Simulation summary

PBE0-D3(BJ)//ωB97X-D3(BJ) gives the reaction ZrClBr3(g) + e⁻ → ZrBr3(g) + Cl⁻(g) (remark: not checked against measurements) a thermochemical onset at 0 K of 1.33 eV.

rev-vdW-DF2 gives SiI3N(CH3)2* → N(CH3)2* + SiI3* on Si-terminated NbSi2(10-12) (remark: this method missed its lab check; only an estimate, as no saddle converged; further bonds break past the saddle) an E_a from the adsorbed reactant of 0.10 eV and an apparent activation barrier, referenced to the gas-phase reactant of -0.99 eV.

HSE06-D3(BJ)//r2SCAN+rVV10 predicts that the etch step CHF3(g) → CHF2 (on 1 Ge) + F (on 1 Ge) (CHF3 breaking its C-F bond) on clean p(2×2)-reconstructed Ge(100) surface with buckled dimers (1.28 nm^2 surface supercell) (remark: not checked against measurements) has an intrinsic activation energy (relative to the adsorbed reactant) of 1.27 eV, an E_TS relative to the separated reactants of 1.05 eV, a reverse reaction barrier of 2.18 eV and a maximum energy climb along the reaction path, from any state to a later one of 1.27 eV.

ωB97M-V//ωB97X-D3(BJ) predicts that gaseous Sn(SMe)3 (name: tris(methanethiolato)tin) (remark: not checked against measurements) has an EA (adiabatic) of 2.92 eV.

ωB97M-V//ωB97X-D3(BJ) gives the gas-phase ion-pair formation e⁻ + ZnCl(OMe) → Zn(OMe)⁺ + Cl⁻ + e⁻ (remark: not checked against measurements) a thermochemical onset at 0 K of 9.30 eV.

PBE0-D3(BJ) on r2SCAN+rVV10 geometries predicts that one triplet O2 molecule in porous OSG (SiCOH) network of composition Si27C18O45H54 with three Si atoms for every two methyl groups (at the migration bottleneck of one glass model, centred 2.66 Å from the nearest atom before gas insertion, tightest contact 2.69 Å from guest O to host H) (remark: not checked against measurements; the glass is a bond-switching model; the search can miss sites where the gas takes an electron or reacts; the top is approximate, as no saddle converged) has an activation energy for permeation, from the gas phase to the top of the easiest path through the glass of -0.11 eV and an energy barrier for diffusion along the easiest path through the glass (highest point minus lowest-energy site) of 0.05 eV.

HSE06 predicts that O-site F next to a H interstitial (F_O–H_i) in wurtzite beryllia (P63mc) (lowest formation energy configuration for each q) (remark: not checked against measurements) has a V_rel (q = 0) of 7.9 Å³, a slope of the defect formation energy versus biaxial strain in the (001) plane (tensile positive) for charge state 0 of -169 meV/%, a lowest slope of formation energy vs. tensile strain among defect orientations, uniaxial stress along [100], charge 0 of -84 meV/% and a maximum ∂E_form/∂ε over orientations, uniaxial tension along [100] with lateral relaxation, charge state 0 of -22 meV/%.

transition-state theory on HSE06-D3(BJ)//r2SCAN+rVV10 gives the reaction [C2H5O]* + HfCl4 → Cl* + [C2H5O]HfCl3 at a full inhibitor layer of ethanol (bound by EtOH + OH* → C2H5O* + H2O; 5.9 per nm²), less one molecule per cell, on amorphous HfO2 with 6.7 OH per nm² (1.19 nm² cell, gas at 10 Pa) (remark: not checked against measurements; in the adsorbed product the ligand only bridges to the surface; one patch of a glass that a learned potential made; the separated products may be too high; with estimated vibrations) a k_B T² d ln k_des/dT for the gaseous product at 250 °C of 1.28 eV and a log10 k in s⁻¹ for the product desorption step at 250 °C of 7.6.